Simulation summary

Task: estimate the HSE06 on r²SCAN+rVV10 geometries result for α-PbO2-type TiO2 with 4 In for Ti and 4 Ta for Ti in 8 formula units (lowest arrangement found, stress-free) (remark: the same calculation in r2SCAN+rVV10 missed its lab check; these methods wrongly put other TiO2 phases below rutile; the α-PbO2-type cell's phonons weren't tested).
Answer: total energy referenced to the rutile polymorph -131.0 meV per formula unit